Calculated properties

We ran optB88-vdW//rev-vdW-DF2 on the reaction Rh(acac)(CO)2* → Rh(CH3C(O)CHC(CH2)O)(CO)2* + H* on Rh(211) precovered with 1.7 acac per nm² (1.78 nm² cell, acac: acetylacetonate) (remark: the same calculation in rev-vdW-DF2 missed its lab check on clean surfaces' barriers; any barrier to entering the layer is left out) and found that its transition-state level on the energy profile, with the gas-phase reactant as zero is -2.08 eV.
When the reaction Ru(cymene)(chd)* → Ru(cymene)* + chd* on Ru(10-15) precovered with 0.6 cymene per nm² (1.69 nm² cell, chd: 1,3-cyclohexadiene, cymene: p-cymene) is calculated with RPBE//rev-vdW-DF2 (remark: the barrier may be far too high, as the path may not begin at the reactant's lowest pose; the layer rearranges into a higher form than its reference, and a lower one may exist; close to its periodic image, so may depend on the cell's size; the search may have missed a lower arrangement of the layer), the transition-state level on the energy profile, with the gas-phase reactant as zero is 0.13 eV and the ΔE_a,app (covered − clean), with gas-phase reference states is 1.96 eV.